Simulation summary

crystal; system; theory; remark; segregation energy from a substitutional site in bulk W (negative if bound) (most stable site) [eV]
Ag at the Σ5 (310)/[001] symmetric tilt GB in body-centred cubic W; area per solute atom of 0.79 nm²; RPBE; the same calculation in r2SCAN missed its lab check; -0.80